DFT results

compound, system, functional, result
gaseous RhH(CH2CHCH2)(NH2)(CO), -, ωB97X-D3(BJ), permanent dipole moment 1.80 D
gaseous BeS, name: beryllium monosulfide, ωB97M-V without VV10//ωB97X-D3(BJ), total dipole moment 5.63 D